DFT results

NbIrCo₂ in No. 123, ε_biax = -0.8% in the (110) plane by PET-OMat-S (machine-learned potential) => lowest optical-branch frequency at the BZ center (negative for an imaginary mode) 143.9 cm-1
hawleyite (CdS), +2% [001] uniaxial strain by vdW-DF-cx => energy relative to the unstrained structure 0.745 meV atom⁻¹, uniaxial stress (tension positive) 0.484 GPa
Ti₄CN in No. 119 by r2SCAN+SOC => atomic volume 13.0 Å3/atom
ScTaAg in P4/nmm by AM05 => atomic volume 18.6 Å3/atom
Ag₃AuTeSe in No. 146, ε_biax = -1.6% in the (0001) plane by revTPSS => energy relative to the unstrained structure 3.525 meV atom⁻¹, average of the two in-plane principal stresses (tension taken as positive) -1.499 GPa
Y₂CuAu in No. 225, using the Y₂CuGa cell parameters by HSE06 hybrid DFT (remark: without LO-TO splitting) => highest Γ-point phonon frequency 165 cm-1
Li₂InGaO₄ in No. 82, at p = 12 GPa by GGA-PBEsol (remark: without LO-TO splitting) => highest Γ-point phonon frequency 683 cm-1
BaAg₂SiSe₂Te₂ in No. 5 by HSE12s (remark: doubtful) => conduction-band effective mass 0.18 mₑ
Au₂AgAl in No. 123 by HSE06 hybrid DFT => lowest optical-branch frequency at the BZ center (negative for an imaginary mode) 60.00 cm-1
Co₂GaAl in No. 225 by DFT-LDA => lowest optical-branch frequency at the BZ center (negative for an imaginary mode) 232.7 cm-1
LiCd₂AlO₄ in No. 121 by GGA-PBEsol => elastic constant C33 129.6 GPa, elastic constant C44 44.05 GPa, Poisson's ratio ν_H in the Hill approximation 0.360, longitudinal wave velocity of the polycrystalline aggregate 5.034 km/s, polycrystalline transverse sound velocity 2.357 km/s, elastic Debye temperature θ_D 335.8 K
BaCa₂Mg₆Sb₆ in No. 162 by MS0 (remark: doubtful: it includes the strain energy of another functional's geometry) => mixing energy relative to CaMg₂Sb₂ and BaMg₂Sb₂ in the P-3m1 structure 13.42 meV atom⁻¹